Calculated properties

- Tb2Ni2Sn (P4/mbm): DFT (r2SCAN) Drude plasma energy ħΩ_p 3.97 eV, root-mean-square Fermi velocity 4.72 ×10⁵ m/s, product of resistivity and mean free path 15.7 ×10⁻¹⁶ Ω m², lowest plasma frequency ωp 3.27 eV, maximum plasma frequency 5.09 eV, ρλ product along the best axis 10.6 ×10⁻¹⁶ Ω m²
- Cr3Fe (Cmmm): DFT (r2SCAN) Drude plasma energy ħΩ_p 2.05 eV, root-mean-square Fermi velocity 2.69 ×10⁵ m/s, product of resistivity and mean free path 32.9 ×10⁻¹⁶ Ω m², lowest plasma frequency ωp 1.70 eV, maximum plasma frequency 2.31 eV, ρλ product along the best axis 26.7 ×10⁻¹⁶ Ω m²
- InNTi2 (R-3m): DFT (r2SCAN) Drude plasma energy ħΩ_p 3.37 eV, root-mean-square Fermi velocity 3.22 ×10⁵ m/s, product of resistivity and mean free path 16.7 ×10⁻¹⁶ Ω m², lowest plasma frequency ωp 3.26 eV, maximum plasma frequency 3.58 eV, ρλ product along the best axis 14.5 ×10⁻¹⁶ Ω m²
- CaRh3SiSn (P-6m2): DFT (r2SCAN) Drude plasma energy ħΩ_p 4.55 eV, root-mean-square Fermi velocity 6.59 ×10⁵ m/s, product of resistivity and mean free path 16.9 ×10⁻¹⁶ Ω m², lowest plasma frequency ωp 2.65 eV, maximum plasma frequency 6.93 eV, ρλ product along the best axis 8.10 ×10⁻¹⁶ Ω m²
- Cu4Pd3Zr2 (C2/m): DFT (r2SCAN) Drude plasma energy ħΩ_p 3.65 eV, root-mean-square Fermi velocity 4.57 ×10⁵ m/s, product of resistivity and mean free path 18.7 ×10⁻¹⁶ Ω m², lowest plasma frequency ωp 3.22 eV, maximum plasma frequency 4.09 eV, ρλ product along the best axis 15.5 ×10⁻¹⁶ Ω m²
- In4IrMg (Pmma): DFT (r2SCAN) Drude plasma energy ħΩ_p 4.06 eV, root-mean-square Fermi velocity 6.83 ×10⁵ m/s, product of resistivity and mean free path 21.9 ×10⁻¹⁶ Ω m², lowest plasma frequency ωp 3.62 eV, maximum plasma frequency 4.77 eV, ρλ product along the best axis 16.2 ×10⁻¹⁶ Ω m²
- Y3NiPt2Sn3 (P-62m): DFT (r2SCAN) Drude plasma energy ħΩ_p 3.04 eV, root-mean-square Fermi velocity 5.13 ×10⁵ m/s, product of resistivity and mean free path 28.0 ×10⁻¹⁶ Ω m², lowest plasma frequency ωp 2.47 eV, maximum plasma frequency 3.94 eV, ρλ product along the best axis 17.0 ×10⁻¹⁶ Ω m²
- RhRu3 (Pmmn): DFT (r2SCAN) Drude plasma energy ħΩ_p 7.00 eV, root-mean-square Fermi velocity 5.41 ×10⁵ m/s, product of resistivity and mean free path 5.76 ×10⁻¹⁶ Ω m², lowest plasma frequency ωp 6.72 eV, maximum plasma frequency 7.30 eV, ρλ product along the best axis 5.04 ×10⁻¹⁶ Ω m²
- AuP2 (Cmmm): DFT (r2SCAN) Drude plasma energy ħΩ_p 6.20 eV, root-mean-square Fermi velocity 8.62 ×10⁵ m/s, product of resistivity and mean free path 11.8 ×10⁻¹⁶ Ω m², lowest plasma frequency ωp 4.20 eV, maximum plasma frequency 7.51 eV, ρλ product along the best axis 8.50 ×10⁻¹⁶ Ω m²
- Ba3EuNb2O9 (P-3m1): DFT (r2SCAN) Drude plasma energy ħΩ_p 1.00 eV, root-mean-square Fermi velocity 1.36 ×10⁵ m/s, product of resistivity and mean free path 105 ×10⁻¹⁶ Ω m², lowest plasma frequency ωp 0.95 eV, maximum plasma frequency 1.08 eV, ρλ product along the best axis 93.1 ×10⁻¹⁶ Ω m²
- AgTi8Zn3 (P4/mmm): DFT (r2SCAN) Drude plasma energy ħΩ_p 3.06 eV, root-mean-square Fermi velocity 2.71 ×10⁵ m/s, product of resistivity and mean free path 15.6 ×10⁻¹⁶ Ω m², lowest plasma frequency ωp 2.41 eV, maximum plasma frequency 3.34 eV, ρλ product along the best axis 13.2 ×10⁻¹⁶ Ω m²
- MnPd6In3 (P21/m): DFT (r2SCAN) Drude plasma energy ħΩ_p 4.46 eV, root-mean-square Fermi velocity 6.38 ×10⁵ m/s, product of resistivity and mean free path 16.7 ×10⁻¹⁶ Ω m², lowest plasma frequency ωp 3.45 eV, maximum plasma frequency 5.63 eV, ρλ product along the best axis 10.9 ×10⁻¹⁶ Ω m²
- IrMnY (Imma): DFT (r2SCAN) Drude plasma energy ħΩ_p 3.71 eV, root-mean-square Fermi velocity 3.95 ×10⁵ m/s, product of resistivity and mean free path 15.4 ×10⁻¹⁶ Ω m², lowest plasma frequency ωp 3.57 eV, maximum plasma frequency 3.95 eV, ρλ product along the best axis 14.0 ×10⁻¹⁶ Ω m²
- FeSi2Zr6 (P-62m): DFT (r2SCAN) Drude plasma energy ħΩ_p 2.81 eV, root-mean-square Fermi velocity 2.46 ×10⁵ m/s, product of resistivity and mean free path 16.9 ×10⁻¹⁶ Ω m², lowest plasma frequency ωp 2.24 eV, maximum plasma frequency 3.70 eV, ρλ product along the best axis 10.4 ×10⁻¹⁶ Ω m²
- Ca2Zn3Al (Fmmm): DFT (r2SCAN) Drude plasma energy ħΩ_p 4.94 eV, root-mean-square Fermi velocity 6.22 ×10⁵ m/s, product of resistivity and mean free path 13.8 ×10⁻¹⁶ Ω m², lowest plasma frequency ωp 4.53 eV, maximum plasma frequency 5.49 eV, ρλ product along the best axis 12.2 ×10⁻¹⁶ Ω m²
- La4OSb2 (I4/mmm): r²SCAN+rVV10 Drude plasma energy ħΩ_p 2.88 eV, root-mean-square Fermi velocity 3.57 ×10⁵ m/s, product of resistivity and mean free path 23.3 ×10⁻¹⁶ Ω m², lowest plasma frequency ωp 2.26 eV, maximum plasma frequency 3.15 eV, ρλ product along the best axis 20.9 ×10⁻¹⁶ Ω m²
- BBa2GaPt6 (R-3m): DFT (r2SCAN) Drude plasma energy ħΩ_p 3.29 eV, root-mean-square Fermi velocity 4.41 ×10⁵ m/s, product of resistivity and mean free path 21.6 ×10⁻¹⁶ Ω m², lowest plasma frequency ωp 1.89 eV, maximum plasma frequency 3.80 eV, ρλ product along the best axis 16.7 ×10⁻¹⁶ Ω m²
- AgO3Sr2 (Immm): DFT (r2SCAN) Drude plasma energy ħΩ_p 2.72 eV, root-mean-square Fermi velocity 6.57 ×10⁵ m/s, product of resistivity and mean free path 43.6 ×10⁻¹⁶ Ω m², lowest plasma frequency ωp 0.15 eV, maximum plasma frequency 4.69 eV, ρλ product along the best axis 14.6 ×10⁻¹⁶ Ω m²
- BiO8PaV2 (I-4m2): DFT (r2SCAN) Drude plasma energy ħΩ_p 0.34 eV, root-mean-square Fermi velocity 0.93 ×10⁵ m/s, product of resistivity and mean free path 435 ×10⁻¹⁶ Ω m², lowest plasma frequency ωp 0.33 eV, maximum plasma frequency 0.34 eV, ρλ product along the best axis 434 ×10⁻¹⁶ Ω m²
- Ba2O6ReSm (Fm-3m): DFT (r2SCAN) Drude plasma energy ħΩ_p 1.70 eV, root-mean-square Fermi velocity 2.08 ×10⁵ m/s, product of resistivity and mean free path 36.3 ×10⁻¹⁶ Ω m²
- GeHfIr (P-62m): DFT (r2SCAN) Drude plasma energy ħΩ_p 3.05 eV, root-mean-square Fermi velocity 7.18 ×10⁵ m/s, product of resistivity and mean free path 39.7 ×10⁻¹⁶ Ω m², lowest plasma frequency ωp 0.68 eV, maximum plasma frequency 5.19 eV, ρλ product along the best axis 13.8 ×10⁻¹⁶ Ω m²
- Cu5Si3Sr2 (Ibam): DFT (r2SCAN) Drude plasma energy ħΩ_p 3.37 eV, root-mean-square Fermi velocity 4.51 ×10⁵ m/s, product of resistivity and mean free path 21.1 ×10⁻¹⁶ Ω m², lowest plasma frequency ωp 3.15 eV, maximum plasma frequency 3.74 eV, ρλ product along the best axis 17.0 ×10⁻¹⁶ Ω m²
- Th2FeB10 (Pbam): DFT (r2SCAN) Drude plasma energy ħΩ_p 3.22 eV, root-mean-square Fermi velocity 4.22 ×10⁵ m/s, product of resistivity and mean free path 21.3 ×10⁻¹⁶ Ω m², lowest plasma frequency ωp 2.75 eV, maximum plasma frequency 3.83 eV, ρλ product along the best axis 16.1 ×10⁻¹⁶ Ω m²
- LiPuSe4Zr (Imma): r²SCAN+rVV10 Drude plasma energy ħΩ_p 0.19 eV, root-mean-square Fermi velocity 1.51 ×10⁵ m/s, lowest plasma frequency ωp 0.14 eV, maximum plasma frequency 0.23 eV, spin polarization P of the electric current 97 %
- Sc2Ir (Pnma): DFT (r2SCAN) Drude plasma energy ħΩ_p 2.26 eV, root-mean-square Fermi velocity 1.74 ×10⁵ m/s, product of resistivity and mean free path 18.2 ×10⁻¹⁶ Ω m², lowest plasma frequency ωp 2.09 eV, maximum plasma frequency 2.47 eV, ρλ product along the best axis 16.0 ×10⁻¹⁶ Ω m²
- Au2CuHf3Zn3 (P-62m): DFT (r2SCAN) Drude plasma energy ħΩ_p 3.03 eV, root-mean-square Fermi velocity 5.05 ×10⁵ m/s, product of resistivity and mean free path 27.6 ×10⁻¹⁶ Ω m², lowest plasma frequency ωp 0.86 eV, maximum plasma frequency 5.10 eV, ρλ product along the best axis 9.79 ×10⁻¹⁶ Ω m²
- In3IrPtTi3 (P-6): DFT (r2SCAN) Drude plasma energy ħΩ_p 2.34 eV, root-mean-square Fermi velocity 2.71 ×10⁵ m/s, product of resistivity and mean free path 28.4 ×10⁻¹⁶ Ω m², lowest plasma frequency ωp 1.51 eV, maximum plasma frequency 3.44 eV, ρλ product along the best axis 14.4 ×10⁻¹⁶ Ω m²
- NH4Te2·NH3 (P1): r²SCAN+rVV10 Drude plasma energy ħΩ_p 3.14 eV, root-mean-square Fermi velocity 6.89 ×10⁵ m/s, product of resistivity and mean free path 42.8 ×10⁻¹⁶ Ω m², lowest plasma frequency ωp 0.42 eV, maximum plasma frequency 5.26 eV, ρλ product along the best axis 16.6 ×10⁻¹⁶ Ω m²
- B2CoSc (Pnma): DFT (r2SCAN) Drude plasma energy ħΩ_p 1.83 eV, root-mean-square Fermi velocity 2.42 ×10⁵ m/s, product of resistivity and mean free path 38.1 ×10⁻¹⁶ Ω m², lowest plasma frequency ωp 1.47 eV, maximum plasma frequency 2.17 eV, ρλ product along the best axis 29.9 ×10⁻¹⁶ Ω m²
- B2FeTa2 (P4/mbm): DFT (r2SCAN) Drude plasma energy ħΩ_p 3.25 eV, root-mean-square Fermi velocity 3.64 ×10⁵ m/s, product of resistivity and mean free path 18.8 ×10⁻¹⁶ Ω m², lowest plasma frequency ωp 3.23 eV, maximum plasma frequency 3.26 eV, ρλ product along the best axis 18.6 ×10⁻¹⁶ Ω m²
- Be13Pa (Fm-3c): DFT (r2SCAN) Drude plasma energy ħΩ_p 3.10 eV, root-mean-square Fermi velocity 3.43 ×10⁵ m/s, product of resistivity and mean free path 18.3 ×10⁻¹⁶ Ω m²
- Au4BiY (P6/mmm): DFT (r2SCAN) Drude plasma energy ħΩ_p 6.16 eV, root-mean-square Fermi velocity 8.76 ×10⁵ m/s, product of resistivity and mean free path 12.0 ×10⁻¹⁶ Ω m², lowest plasma frequency ωp 5.32 eV, maximum plasma frequency 6.54 eV, ρλ product along the best axis 11.0 ×10⁻¹⁶ Ω m²